DFT (r2SCAN) gives tetragonal La4 O10 Pt3 (I4/mmm, #139) (remark: doubtful: it includes the strain energy of another functional's geometry) an energy of formation of -2.14 eV per atom.
DFT (PBEsol) predicts that rhombohedral Cd1 S2 Zn1 (R3m, #160) has an energy of formation of -0.70 eV per atom.
DFT (LDA) gives tetragonal Ca1 O6 Sr1 Ti2 (P4/mmm, #123) (remark: doubtful: it includes the strain energy of another functional's geometry) an energy of formation of -3.63 eV per atom.
WC predicts that monoclinic S5 Sn1 W1 (C2, #5) (remark: doubtful: it includes the strain energy of another functional's geometry) has an energy of formation of -0.24 eV per atom.